When Zr on an Al site at the Σ9 (221)[1-10] symmetric tilt grain boundary of CsCl-structured NiAl (A = 0.74 nm² per solute) is calculated with r²SCAN (remark: not checked against measurements), the segregation energy from a substitutional site in bulk NiAl (negative if bound) (most stable site) is -1.17 eV.
When tetrakis(dimethylamido)hafnium adsorbed on a full inhibitor layer of (dimethylamino)trimethylsilane (bound by SiMe3(NMe2) → SiC5H14N* + ½ H2; 2.0 per nm²), less one molecule per cell, on pristine Co(0001) (supercell area of 1.47 nm²) is calculated with r2SCAN+rVV10 (remark: not checked against measurements), the molecular adsorption energy (negative if bound) is -1.16 eV.